CoHfSi3 (space group Cmmm, no. 65) (temperature: 300) was studied in DFT (r2SCAN), where its 4-phonon to total scattering rate ratio for heat-carrying modes (phonon BTE, r2SCAN, 300 K) equals 7.0 % and its cutoff MFP giving half of the total lattice thermal conductivity at 300 K by the BTE with the r2SCAN meta-GGA equals 76.1 nm.
Y4GeS3 (space group R-3m, no. 166) (temperature: 300) was studied in DFT (r2SCAN), where its 4-phonon to total scattering rate ratio for heat-carrying modes (phonon BTE, r2SCAN, 300 K) equals 8.5 % and its cutoff MFP giving half of the total lattice thermal conductivity at 300 K by the BTE with the r2SCAN meta-GGA equals 64.4 nm.
Within DFT (r2SCAN), CaCu2Zn9 (space group I41/amd) (temperature: 300) is found to have a 4-phonon to total scattering rate ratio for heat-carrying modes (phonon BTE, r2SCAN, 300 K) of 10.0 % and a cutoff MFP giving half of the total lattice thermal conductivity at 300 K by the BTE with the r2SCAN meta-GGA of 18.6 nm.